Calculated properties

According to DFT-r2SCAN, the 193Ir Mössbauer spectrum of Sc2Ir3Ga9 [Cmcm] has a mean IS (vs. metallic Ir) of -0.23 mm/s.
At the DFT-r2SCAN level, the 193Ir Mössbauer resonance in IrIn [C2/m] shows a mean IS (vs. metallic Ir) of -0.94 mm/s.
According to DFT-r2SCAN, the 193Ir Mössbauer resonance in VIr$_{3}$In$_{2}$ [P4/mmm] has a mean IS (vs. metallic Ir) of -0.23 mm/s.
According to DFT-r2SCAN, the 193Ir Mössbauer resonance in IrTa(PO$_{4}$)$_{3}$ [P1] has a mean IS (vs. metallic Ir) of -1.53 mm/s.
At the DFT-r2SCAN level, the 193Ir Mössbauer resonance in NiIr$_{3}$Zn$_{4}$ [I4/mmm] shows a mean IS (vs. metallic Ir) of -1.03 mm/s.
At the DFT-r2SCAN level, the 193Ir Mössbauer resonance in Ir$_{9}$In$_{5}$B$_{4}$ [P-62m] shows a mean IS (vs. metallic Ir) of -0.55 mm/s.
According to DFT-r2SCAN, the 193Ir Mössbauer resonance in Sc$_{2}$Ir$_{2}$Ga$_{3}$Ge [Cm] has a mean IS (vs. metallic Ir) of 0.45 mm/s.
At the DFT-r2SCAN level, the 193Ir Mössbauer resonance in Dy$_{4}$Ir$_{7}$Ge$_{6}$ [Im-3m] shows a mean IS (vs. metallic Ir) of -0.18 mm/s.